First-principles data

PtTa(001) slab (Pmma, No. 51), thickness t = 9.9 Å; rev-vdW-DF2 (remark: doubtful: it includes the strain energy of another functional's geometry); surface energy 2.73 J/m²
Ag2SiSe3(100) slab (Cmc2_1, No. 36), thickness t = 18.0 Å; HISS; electron affinity 3.88 eV
ZnTi4 (I4/mmm, No. 139), Ti-site Nb (Nb(Ti)) (next to 12 Ti), site fraction 1/20; OFR2 (remark: doubtful: it includes the strain energy of another functional's geometry); substitution energy 0.12 eV
TaRbSBr4 (C2, No. 5), neutral interstitial Rb (Rb(i)), vs. pure elements, 28 atoms/cell; rVV10; formation energy -0.69 eV
SnCuLa3S7 (P6_3, No. 173), Cu-site Ag (Ag(Cu)), site fraction 1/4; GW (G0W0 from PBEsol); computed widest gap near the Fermi level 3.042 eV; computed gap between filled and empty levels 3.042 eV
Ti4SiCN (Cmc21); PET-OMAD-S (machine-learned potential); bulk modulus 182 GPa
BeMgSi2As4 (I-4, No. 82); DFT (r2SCAN); lattice constant a 5.577 Å; lattice constant c 10.88 Å
MnV2Br6 (C2/m, No. 12); HSEsol (remark: not the ground state); computed widest gap near the Fermi level 3.275 eV; computed gap between filled and empty levels 3.275 eV; largest spin moment on one atom 4.660 μB